Simulation summary

formula; symmetry; functional; volume [Å³/atom]
Li8Mn2Pa2O11; P1; r2SCAN+U; 11
RhCoHfMg; F-43m, No. 216; r²SCAN; 15
AlBiS3; P21/c, No. 14; r2SCAN+rVV10; 24
RhNb14Ta; Cmmm, No. 65; r²SCAN; 18
BiYbBa2Na3Sb2; Amm2, No. 38; r2SCAN+rVV10; 33
CuScSi; P21/m, No. 11; r²SCAN; 15
Pd2Ir2La3Ge4; Immm, No. 71; r²SCAN; 21
Ga3MnCa2; P63/mmc, No. 194; r²SCAN; 20
PaBi2Na2Se6; C2/m, No. 12; r2SCAN+rVV10; 29
ScInP2O8; I-4m2, No. 119; r²SCAN; 11
Cu2CaGeSi; I4mm, No. 107; r²SCAN; 17
Cr3PbS5; C2/m, No. 12; r²SCAN; 19
La4AsTe7; P-4m2, No. 115; r2SCAN+rVV10; 31
MgPdAl; Pbcm; r²SCAN; 17
GaIrCoTi; F-43m, No. 216; r²SCAN; 14
GaLaPoO6; P-31c, No. 163; r²SCAN; 14